Calculations on a recoiling N atom in BN (hexagonal BN structure, bonded to 3 B, 192-atom cell at 0 K, at r2SCAN+rVV10's lattice, kicked along [0 -1 1 0.32], 63° from pointing at a bonded neighbour, on a line that passes 1.2 Å from the B atom 2.6 Å ahead, one trajectory after a recoil of 24.8 eV) with RPBE on r2SCAN geometries (remark: not checked against measurements) yield a trajectory maximum of E_pot − E_pot(perfect crystal) of 19.08 eV.
With r²SCAN, we obtain for the Sb primary knock-on atom (PKA) in aluminium antimonide (F-43m, no. 216) (single 14.3 eV recoil along [0.17 -1 0.01] in a 144-atom cell at 0 K, 4-fold Al coordination, launched 48° from the vector to a bonded neighbour, initial line of flight passing 1.8 Å from the Al atom 4.8 Å ahead) (remark: not checked against measurements) a trajectory maximum of E_pot − E_pot(perfect crystal) of 11.31 eV.